First-principles data

Crystal & Symmetry & Method & Result \\
\hline
tetragonal PbHf$_{2}$O$_{2}$ & I4/mmm, no. 139 & DFT (r2SCAN) & net magnetization 0.00 Bohr magnetons per atom \\
rhombohedral MgSc$_{2}$ZrO$_{6}$ & R3, no. 146 & hybrid DFT (HSE06) & computed energy gap 6.25 eV \\